DFT results

r2SCAN+rVV10 gives KNaAuSb (Pmmn) a shear modulus G of 11 GPa and a Young's modulus E of 29 GPa.

r2SCAN+D4 predicts that ScSbS₃ (Pnma, #62) has a shear modulus G of 23 GPa and a Young's modulus E of 58 GPa.

DFT-r2SCAN gives palladium copper telluride (PdCu₂Te) (I4/mmm, #139) a shear modulus G of 18 GPa and a Young's modulus E of 44 GPa.

DFT-r2SCAN gives K₂HfSi₃O₉·H₂O (P2₁2₁2₁, #19) a shear modulus G of 37 GPa and a Young's modulus E of 89 GPa.